According to r²SCAN+rVV10, Ag2As4Ba [I4/mmm] has a density of 5.99 g/cm³, an energy above competing phases of 192 meV/atom, a cohesive energy of 3.24 eV/atom and a states at Fermi level of 0.29 per eV per atom.
According to PBE, CsGdSe3Zn [Cmcm] has a largest atomic moment of 6.89 μB, a magnetisation of 0.00 T and a lead of parallel spins over the best other order of -4 meV per magnetic atom.
At the r²SCAN+U level, LiNi2O4 [P4122] shows a density of 4.84 g/cm³ and an energy above competing phases of 9 meV/atom.
At the r²SCAN+rVV10 level, ordered LiMg0.5Cd0.5Bi [P-4m2] shows a volume of 26.0 Å³ per atom.
At the r2SCAN level, Rb2PO3F [Pnma] shows an electronic permittivity by r2SCAN of 2.23.
According to r2SCAN, K2MnSe4Si [I-42m] has a magnetic moment of 0.00 μB per atom.
At the r²SCAN+rVV10 level, Cl6GdNaRb2 [P21/c] shows a volume of 29.3 Å³ per atom.
According to the learned potential PET-OMat, at its own relaxed structure and not DFT's, Dy2RhZn [Fm-3m] has a volume in a learned potential, at its own relaxed structure of 21.20 Å³ per atom, a formation energy in a learned potential, at its own relaxed structures of -0.600 eV per atom and an energy above rivals in a learned potential, at its own relaxed structures of 25 meV per atom.
According to r²SCAN+U, Cr2F6Tl [C2] has a density of 4.50 g/cm³ and an energy above competing phases of 73 meV/atom.
At the HSE06 level, tetragonal AgCl2Cs shows a calculated least direct gap of 4.04 eV.
At the r2SCAN level, CuF6FeLi [P42nm] shows a formation energy of -2.47 eV per atom.
According to PBE, Br2Cl3CsPb2 [I4cm] has a magnetic moment of 0.00 μB per atom.
At the r²SCAN+U level, CoI6 [P42/n] shows a density of 3.32 g/cm³.
At the PBE level, F6FeZr [Fm-3m] shows a calculated least direct gap of 0.10 eV.
At the r2SCAN level, AuGdNi4 [F-43m] shows a density of 11.64 g/cm³, an energy above competing phases of 36 meV/atom, a cohesive energy of 4.66 eV/atom and a states at Fermi level of 0.79 per eV per atom.
According to r2SCAN, quadruple perovskite CaCr4Cu3O12 has a magnetic moment of 0.00 μB per atom.
At the HSEsol level, BaB2Se6 [Cmce] shows a formation energy of -0.69 eV per atom.
At the HSE06 level, DyI3 [Cmcm] (remark: 4f levels left out) shows a calculated least direct gap of 2.68 eV.
According to r²SCAN+U, BrFOV [P4mm] has a calculated least direct gap of 1.98 eV.
According to r2SCAN, Cr2K3O6V [C2/m] (remark: the magnetic order is undecided) has a largest atomic moment of 2.44 μB, a magnetisation of 0.32 T and a lead of parallel spins over the best other order of -18 meV per magnetic atom.
According to HSE06, Li2BeSiO4 (lithium beryllium silicate) [I-4] has a calculated band gap of 8.22 eV.
According to PBE, Ir2VZn [Fm-3m] has a formation energy of -0.32 eV per atom.
At the r²SCAN+rVV10 level, Cl2Mo5O14 [Cm] shows a volume of 14.6 Å³ per atom.
According to r2SCAN, Mn4O9Ta2 [Cc] has a density of 6.98 g/cm³, an energy above competing phases of 14 meV/atom and a cohesive energy of 6.13 eV/atom. Experiment gives Mn4O9Ta2 (hexagonal, Mn4Nb2O9 type, P-3c1) a density of 6.81 g/cm³ (X-ray density).